Cu(N2)(AsF6) in Pnma, spin-restricted
functional: r2SCAN+rVV10
V/N: 14 A^3/atom

Ti2Cr2AlC3 MAX phase
functional: r2SCAN
V/N: 11 A^3/atom